We ran rev-vdW-DF2 on SiHMe3 adsorbed on bare NiAl(110) (molecular adsorption, coverage 1.08 nm⁻²) and found that its shortest bond from adsorbate H to surface Ni is 1.71 Å.